DFT results

[BEEF-vdW] La₉Ga₄ (I4/m): D(E) averaged from about 0.4 eV below to about 0.4 eV above EF = 1.134 states/eV per atom
[GGA-PBEsol] CsKSc₂Te₄ (C2/m): volume = 33.1 Å³ per atom